| Crystal | Symmetry | Functional | Remark | Theoretical energy gap [eV] |
|---|---|---|---|---|
| Ba2Au3InSb4 | P-4m2 | r²SCAN+rVV10 | - | 0.00 |
| Pd3Pt | P-6m2 | HSE06 | - | 0.00 |
| InGaSn3 | P2_1/m | HSE06 | - | 0.00 |
| NaLi2MnBr6 | P1 | HSE06 | - | 1.10 |
| CoAu3(NH3)6(CN)6·2H2O | P-1 | HSE06 | - | 3.65 |
| RbBrCl6 | C2/m | HSE06 | - | 3.17 |
| CsSmSiS4 | P2_12_12_1 | HSE06 | 4f levels left out | 3.82 |
| KCe2Se4 | Imma | HSE06 | - | 1.66 |
| C9H13Cl2NO2 | P2_1 | HSE06 | - | 4.70 |
| Cs2Rb2P2O7 | C2/m | HSE06 | - | 6.18 |
| PbBi4S7 | Cm | HSE06 | - | 1.49 |
| neltnerite (CaMn6SiO12) | - | HSE06 | - | 2.19 |
| Pd7P2Te | I4/mmm | HSE06 | - | 0.00 |
| C15H14N4O6 | P-1 | HSE06 | - | 2.19 |
| KAcCu2Sb2 | P-3m1 | HSE06 | - | 0.00 |
| Pb2AuNpO8 | C2/m | HSE06 | - | 0.00 |
| Ra3Sb2S8 | P-3m1 | HSE06 | - | 2.47 |
| YBe3P3 | R-3 | HSE06 | - | 0.88 |
| LaRhIrAl5 | Imm2 | r2SCAN | - | 0.00 |
| Li2HgBr4 | I-4 | HSE06 | - | 3.60 |
| MnIn2TeO8 | Cmmm | HSE06 | - | 2.55 |
| Cu2MgCr4S8 | R-3m | HSE06 | - | 0.98 |
| Sr4Nb2O9 | P-1 | HSE06 | - | 3.04 |
| K6ZnP5 | Pmmn | HSE06 | - | 0.00 |
| DyS2 | P4/nmm | HSE06 | 4f levels left out | 0.00 |
| PbBrCl5 | C2/c | r²SCAN+rVV10 | - | 1.37 |
| Co6CuP4 | P-6m2 | r2SCAN | - | 0.00 |
| Cu8O7 | Cm | HSE06 | - | 0.32 |
| V3RhN | Pm-3m | r2SCAN | - | 0.00 |
| KBiIn2Cl6 | R3 | HSE06 | - | 3.47 |
| C12H32Br2NiO4S6 | P-1 | r²SCAN+rVV10 | - | 1.95 |
| Cu6MgS6 | R-3m | r2SCAN | - | 0.00 |